formula  system  functional  remark  result
amorphous InGaZnO4 (cooled at 3 K/ps)  In atom (bonded to 6 O; 3.87 Å from the defect) at an O vacancy holding two H (charge +2; as one H on metal and a hydroxyl; the missing O was bonded to 2 In and 1 Ga; nearest metals Ga at 1.9 Å, In at 2.0 Å, In at 2.3 Å, Ga at 3.3 Å and Zn at 3.6 Å)  LAK on r²SCAN geometries  such values missed their lab check, which had only other elements; a learned potential made the glass  quadrupole coupling C_Q of ¹¹⁵In 192 MHz
gas-phase dissociative electron attachment e⁻ + Al(NMe2) → Al⁻ + NMe2  -  B2GP-PLYP-D3(BJ)//ωB97X-D3(BJ)  not checked against measurements  thermochemical threshold energy at 0 K 3.47 eV
an O vacancy near the interface of SiO2 on Si0.75Ge0.25(001) strained to Si  2.7 Å into the amorphous SiO2 from interface 1, at a site bonded to 2 Si  HSE06  one site in one model  net spin moment (charge state 0) 0.00 μB; shortest distance across the vacancy, Si-Si (charge state 0) 2.41 Å
α-cristobalite SiO2(101) slab with single (Q3) silanols at a coverage of 4.9 nm⁻²  Hf atom (in HHfI2O; bonded to O and 2 I, and to 2 O of the surface) of the adsorbed product of the step O-HfI3* + H2O → O-HfI2(OH)* + HI (earlier: HfI4 binds at O-H and loses I as HI), θ = 0.61 nm⁻²  HSE06 ΔSCF on r²SCAN+rVV10 geometries  not checked against measurements; the product may have lower forms; less sure for a transition metal in a compound  core-level Hf 4f7/2 binding-energy shift (relative to Hf bonded to 4 I in gaseous HfI4) -0.37 eV
beta-Si3N4  antisite N on the Si sublattice, M_tot = 0 μ_B at q = -3, M_tot = 1 μ_B at q = -4, metastable state at q = -3  DD-r²SCAN  a lower electronic state was found; one charge is never the lowest (negative U); the same atoms are lower as another defect; an unsure charge correction; such values missed their lab check  relaxation energy (charge -3, from the geometry of charge -4) 1.39 eV
aqueous-phase reaction Si(SiH3)(SnH3)(OH)-SiH3 + HF2⁻ (Si–Si cleavage, SiGeSn cluster model)  3 added explicit waters, c(etchant) = 1 mol/L, associative path instead of the lowest path located  ωB97M-V/SMD//B3LYP-D4  this method missed its lab check; rough, as a constrained structure stands in for a saddle  Gibbs energy barrier at 25 °C (largest rise from the reactants or any minimum reached first) 84.9 kJ/mol
cleavage of hydrogen from surface-bound CH3CH(CH3)NCHCH3, with CH3CH(CH3)NCCH3 and H both staying adsorbed, on CoSi2(111) terminated by silicon  -  harmonic transition-state theory on r²SCAN+rVV10//rev-vdW-DF2  the same calculation in rev-vdW-DF2 missed its lab check on barriers; the barrier may be too low, as DFT didn't follow the whole path  log10 of the forward rate constant in s⁻¹ (200 °C) 10.2; log10 of the forward rate constant in s⁻¹ (300 °C) 10.8; log10 of the forward rate constant in s⁻¹ (400 °C) 11.2; log10 of the backward rate constant in s⁻¹ (300 °C, per site at unit coverages) 4.0; log10 of the reaction probability per collision from the gas (300 °C) 0.0
L10 CuAu  relaxed using the r2SCAN functional  r²SCAN+SOC + Boltzmann transport with a constant mean free path  the same calculation in r2SCAN missed its lab check; the lattice has imaginary phonons at 295 K in one or more functionals  ordinary weak-field Hall coefficient at 295 K (negative if electron-like) (field along a) -0.359 ×10⁻¹⁰ m³/C; ordinary weak-field Hall coefficient at 295 K (negative if electron-like) (field along c) -0.664 ×10⁻¹⁰ m³/C; ordinary weak-field Hall coefficient at 295 K (negative if electron-like) (averaged over directions) -0.460 ×10⁻¹⁰ m³/C
H-H bond scission in adsorbed H2 to give 2 H* on Mo(110) precovered by 10.7 O nm⁻²  supercell area of 1.12 nm²  rev-vdW-DF2  the layer has a lower arrangement that the search missed  H-H distance in the transition state (breaking bond) 1.12 Å; magnitude of the transition state's imaginary frequency (rigid slab) 803 cm-1; net Bader charge on the adsorbate in the transition state -0.29 e; zero-point correction to the forward barrier -0.08 eV
reaction SiOC(CH3)(CHC(CH3)(O))* → acac* + Si* on Si-terminated IrSi(011) (axes b < a < c)  acac: acetylacetonate  rev-vdW-DF2  this method missed its lab check  activation barrier from the adsorbed reactant 1.02 eV
non-crystalline In–Ga–Zn oxide with [In]:[Ga]:[Zn] = 3:1:1  O atom (bonded to 1 In, 1 Ga and 1 Zn; 2.51 Å from the defect) at interstitial H (charge -1; as H on metal; nearest metals In at 1.8 Å, Ga at 1.9 Å, In at 2.8 Å, In at 3.0 Å and In at 3.2 Å)  LAK on r²SCAN geometries  such values missed their lab check; a learned potential made the glass; usually not the lowest form at this charge  quadrupole coupling C_Q of ¹⁷O 4.37 MHz
dissociation of adsorbed SiHCl3 into SiHCl2* and Cl* on Si-terminated C54 TiSi2(111)  -  r²SCAN+rVV10//rev-vdW-DF2  not checked against measurements; an adsorbed state has a lower form, perhaps behind a barrier; a pose with a barely broken bond is lower  reaction energy (each species adsorbed separately) -0.43 eV